Formula, Space group, System, Theory, Remark, Electron effective mass m* [mₑ], experiment
La4Hf3O12, "R-3, no. 148", -, GGA-PBE, -, 1.98, -
BaLaInO4, "I4mm, no. 107", -, GGA-PBEsol, -, 0.65, -
Ba2HfPbO6, "P4/mmm, no. 123", -0.75% equibiaxial strain in (001), GGA-PBEsol, -, 0.19, -
ordered Sc0.5In0.5N, "C2/c, no. 15", -, WC, -, 0.20, -
SnGeSi2O8, Immm, -, GGA-PBEsol, -, 0.30, -
MgGeZn2O4, "P3m1, no. 156", -, GGA-PBE, -, 0.31, -
Na2CuF4, "P21/c, no. 14", -, GGA-PBE, doubtful, 4.89, -
thiogallate-type CdAl2S4, -, +2.4% equibiaxial strain in (110), PBEsol+D3, -, 0.26, -
InB3N4, Imm2, -, GFN1-xTB (tight binding), -, 0.46, -
CdZnSe2, P63mc, "+3% biaxial strain in the (0001) plane, other dimensions held", vdW-DF-C09, -, 0.07, -
ordered Hf0.5Zr0.5O2, "P21/m, no. 11", -1.5% equibiaxial strain in (010), WC, doubtful: the differences between the cells may be largely numerical noise or rounding, 0.81, -
ordered SnSe1.25S0.75, "Cm, no. 8", +1% strain applied along the [100] axis, GGA-PBE, -, 0.37, -
PbGeTi2O6, "P4/mmm, no. 123", under 20 GPa pressure, GGA-PBEsol, doubtful, 0.58, -
InScO3, "R32, no. 155", -, WC, -, 0.34, -
Pb2TiSnO6, P4/mmm, -, rSCAN, doubtful, 0.77, -
β-Sn3N4, -, -, mBJ, -, 0.16, -
Sr2BiTaO6, "Pmm2, no. 25", under 8 GPa pressure, GGA-PBE, doubtful, 1.36, -
Ga3P2N, -, free-standing 2D crystal, DFT-LDA, -, 0.14, -
PbCa2F6, "P-3m1, no. 164", -, GLLB-SC, -, 1.15, -
GaTaAs2Br2, Pm, -, rev-vdW-DF2, doubtful, 0.87, -
HfSi3O8, "P-4m2, no. 115", -, r2SCAN meta-GGA, -, 0.67, -
TiSiC2, "R3m, no. 160", with the lattice vectors of ZrSiC2, LDA (VWN), doubtful, 0.80, -
AgBiCl4, -, free-standing 2D crystal, GGA-PBEsol, -, 0.53, -
Y2Al3BN6, "Cm, no. 8", -, GGA-PBE, -, 0.47, -
Sc2InGaAl2N6, "P1, no. 1", -, PW91, doubtful, 0.72, -
ordered Hf0.5Zr0.5GeO4, "I-4, no. 82", -2% equibiaxial strain in (001), r2SCAN meta-GGA, -, 1.07, -
BaCd2P2, "P-3m1, no. 164", under 6 GPa pressure, GGA-PBEsol, -, 0.34, -
LaBi2FeO6, "R3, no. 146", under 20 GPa pressure, GGA-PBEsol, doubtful, 4.90, -
phenacite-type Ge3N4, -, +2% equibiaxial strain in (0001), GGA-PBE, -, 0.23, -
tetragonal BaTiO3, P4mm, -, GGA-PBEsol, -, 0.59, electron mass 6.5 m_e
KBiZr2O6, C2/m, -, r²SCAN+D3(BJ), -, 1.40, -
ordered Zr0.5Ti0.5O2, "P2/c, no. 13", -1% equibiaxial strain in (010), r2SCAN meta-GGA, -, 0.75, -